First-principles data

Within TPSS, a neutral N interstitial in Ta4N5 (I4/m) (36-atom cell, Ta-rich) (remark: doubtful: it includes the strain energy of another functional's geometry) is found to have an E_f of 4.4 eV.

Within DFT (PBE), neutral antisite Ga on the S sublattice (Ga_S) in GaCuSSe (I2₁2₁2₁) (32-atom cell, from the pure elements) (remark: doubtful: it includes the strain energy of another functional's geometry) is found to have an E_f of 2.5 eV.

A neutral Li-on-Au antisite in LiAuI4 (P21/c) (24-atom cell, from the pure elements) was studied in PBE+D3(BJ), where its E_f equals -1.5 eV.

A neutral Lu vacancy defect (Vac_Lu) in fluorite-type LuH₂ (24-atom cell, H-rich) was studied in DFT (PBE) (remark: doubtful: it includes the strain energy of another functional's geometry), where its E_f equals 1.0 eV.

Within PET-OMat-S (machine-learned potential), neutral antisite Mo on the W sublattice (Mo_W) in Mo₃W (P4/mmm) (32-atom cell, W-rich) is found to have an E_f of 0.0 eV.

Within MACE-MPA-0+D3(BJ) (machine-learned potential), a neutral Se vacancy defect (Vac_Se) (6-fold site) in Sc₂Se₂Te (R3m) (under -1% of biaxial strain in the (0001) plane, 35-atom cell, from the pure elements) is found to have an E_f of 4.2 eV.

Within r2SCAN meta-GGA, a neutral O vacancy defect (Vac_O) (site 3 of 8) in Ti₂ZrHfO₈ (Pm) (24-atom cell, from the pure elements) (remark: doubtful: it includes the strain energy of another functional's geometry) is found to have an E_f of 6.1 eV.

A neutral N vacancy defect (Vac_N) (6-fold site) in SnTi₂N₃Br (P4/mmm) (28-atom cell, from the pure elements) was studied in DFT (PBEsol), where its E_f equals 0.8 eV.

A neutral C interstitial (Cᵢ) in rhombohedral graphite (C) (32-atom cell, from the pure elements) was studied in DFT (PBEsol) (remark: doubtful: it includes the strain energy of another functional's geometry), where its E_f equals 6.2 eV.

Within SevenNet-0 (machine-learned potential), a neutral N vacancy defect (Vac_N) in ZnGeNAs (P3m1) (36-atom cell, from the pure elements) is found to have an E_f of -0.1 eV.

Within DFT-LDA, neutral antisite In on the As sublattice (In_As) (next to 2 Al and 2 In) in InAl₃Sb₂As₂ (Pmm2) (32-atom cell, from the pure elements) (remark: doubtful: it includes the strain energy of another functional's geometry) is found to have an E_f of 2.2 eV.

A neutral C vacancy defect (Vac_C) (next to 5 Nb and 1 Ta) in Nb₂TaC₃ (I4/mmm) (30-atom cell, from the pure elements) was studied in DFT (PBEsol) (remark: doubtful: it includes the strain energy of another functional's geometry), where its E_f equals 0.4 eV.

Within MACE-MPA-0 (machine-learned potential), neutral Cu in an interstitial position (Cuᵢ) in Ga₆As₅Sb (P1) (24-atom cell, from the pure elements) is found to have an E_f of 1.1 eV.

Within PET-OMat-S+D3(BJ) (machine-learned potential), a neutral Sc vacancy defect (Vac_Sc) (site 2 of 2) in InSc₃N₄ (Cmmm) (32-atom cell, from the pure elements) is found to have an E_f of 9.4 eV.

A neutral Li vacancy in LiC (Immm) (32-atom cell, C-rich) was studied in revPBE+D3(BJ) (remark: doubtful: it includes the strain energy of another functional's geometry), where its E_f equals 4.5 eV.

A neutral Mo vacancy defect (Vac_Mo) in alpha-MoTe₂ (24-atom cell, Mo-rich) was studied in DFT-LDA (remark: doubtful: it includes the strain energy of another functional's geometry), where its E_f equals 3.1 eV.

Within MACE-MPA-0 (machine-learned potential), a neutral S vacancy defect (Vac_S) (next to 3 W) in WNbS₂Se₂ (P3m1) (24-atom cell, from the pure elements) (remark: doubtful: it includes the strain energy of another functional's geometry) is found to have an E_f of 3.1 eV.

Within RPBE, a neutral C vacancy defect (Vac_C) in TiBeCTe (R3m) (28-atom cell, from the pure elements) (remark: doubtful: it includes the strain energy of another functional's geometry) is found to have an E_f of -1.8 eV.

A neutral Mg interstitial (Mgᵢ) in orthorhombic MgSiN₂ (Pna2₁) (32-atom cell, from the pure elements) was studied in DFT (PBE), where its E_f equals 7.4 eV.

Within DFT (PBE), neutral antisite Te on the Pb sublattice (Te_Pb) (next to 3 Se and 3 Te) in Pb₂SeTe (R3̄m) (32-atom cell, from the pure elements) is found to have an E_f of 1.9 eV.

A neutral S interstitial in ZrSiS (P4/nmm) (24-atom cell, from the pure elements) was studied in LAK (remark: doubtful: it includes the strain energy of another functional's geometry), where its E_f equals 5.4 eV.

Within PET-OMat-S+D3(BJ) (machine-learned potential), neutral antisite Zn on the Al sublattice (Zn_Al) in Al₂ZnO₄ spinel (28-atom cell, from the pure elements) is found to have an E_f of 6.0 eV.

Within DFT (PBE), a neutral Te vacancy defect (Vac_Te) in Pt₂SSe₂Te (Cm) (36-atom cell, from the pure elements) (remark: doubtful: it includes the strain energy of another functional's geometry) is found to have an E_f of 1.3 eV.

Within DFT (PBE), a neutral Ag vacancy defect (Vac_Ag) in AlAgLi₂N₂ (Pmn2₁) (24-atom cell, from the pure elements) is found to have an E_f of -0.8 eV.